vdW-DF-C09 predicts that Ag2CO3 (space group P21/m) (+4.5% biaxial strain in the (100) plane, other dimensions held) has an E_strain of 32.26 meV per atom and a direction-averaged in-plane stress σip (positive for tension) of 8.156 GPa.
EAM (force field) gives monoclinic Al₂Ni (space group C2/m) ((001)-plane biaxial strain: -1.5%) an E_strain of 3.859 meV per atom and a direction-averaged in-plane stress σip (positive for tension) of -2.690 GPa.
SevenNet-0 (machine-learned potential) gives tetragonal Al₅Rh₂Ru₃ (space group P4/mmm) ((100)-plane biaxial strain: -2%) an E_strain of 7.814 meV per atom and a direction-averaged in-plane stress σip (positive for tension) of -4.327 GPa.
MACE-MPA-0+D3(BJ) (machine-learned potential) predicts that wurtzite indium(III) antimonide (space group P6₃mc) (+1.6% biaxial strain in (0001), no Poisson relaxation) has an E_strain of 5.710 meV per atom and a direction-averaged in-plane stress σip (positive for tension) of 1.581 GPa.
DFT (PBE) gives tetragonal Co₂FePd (space group P4mm) (+3.6% biaxial strain in (110), no Poisson relaxation) (remark: doubtful) an E_strain of 34.82 meV per atom.
Stillinger-Weber (force field) predicts that a 2D sheet of ordered W₀.₅Mo₀.₅Te₂ (biaxially strained in plane by -2%) has an E_strain of 10.12 meV per atom and an average in-plane stress (tensile positive) of -2.281 N/m.
PET-OMat-S (machine-learned potential) predicts that monoclinic N₃Nb₂Ta (space group P2₁/m) (+1% [001] uniaxial strain) has an E_strain of 0.736 meV per atom and a uniaxial stress (+ tensile, − compressive) of 2.068 GPa.
DFT (PBEsol) gives tetragonal InPb₄Te₅ (space group I4/mmm) (-2% [100] uniaxial strain) an E_strain of 1.816 meV per atom and a uniaxial stress (+ tensile, − compressive) of -0.914 GPa.
rigid-ion Morse (force field) gives rhombohedral CoNiO₂ (space group R-3m) ((11-20)-plane biaxial strain: +2.4%) an E_strain of 11.39 meV per atom and a direction-averaged in-plane stress σip (positive for tension) of 7.851 GPa.
SevenNet-l3i5+D3(BJ) (machine-learned potential) gives rhombohedral Al₂LaO₆Y (space group R32) (-1% [0001] uniaxial strain) an E_strain of 1.073 meV per atom and a uniaxial stress (+ tensile, − compressive) of -3.264 GPa.
PBE+D3 gives rhombohedral ordered In₀.₅AlGa₀.₅O₃ (space group R3) ((0001)-plane biaxial strain: +1%) an E_strain of 2.812 meV per atom and a direction-averaged in-plane stress σip (positive for tension) of 4.449 GPa.
DFT (r2SCAN) predicts that Cu4In3AlO8 (space group P2/m) (+1% uniaxial strain along [001], other dimensions held) has an E_strain of 1.310 meV per atom and a uniaxial stress (+ tensile, − compressive) of 3.786 GPa.
GFN1-xTB (tight binding) gives Al2PAs (space group P3m1) (-2% uniaxial strain along [0001]) an E_strain of 3.342 meV per atom and a uniaxial stress (+ tensile, − compressive) of -2.491 GPa.
PET-OMAD-S (machine-learned potential) gives Ba2LaNbO6 (space group C2/m) (+3% uniaxial strain along [001], other dimensions held) an E_strain of 8.627 meV per atom and a uniaxial stress (+ tensile, − compressive) of 5.606 GPa.
MACE-MPA-0 (machine-learned potential) gives iron(II) aluminate spinel (-1% [110] uniaxial strain) an E_strain of 0.612 meV per atom and a uniaxial stress (+ tensile, − compressive) of -1.970 GPa.
DFT (PBEsol) predicts that a 2D sheet of cadmium(II) chloride (biaxially strained in plane by -1%) has an E_strain of 1.086 meV per atom and an average in-plane stress (tensile positive) of -0.422 N/m.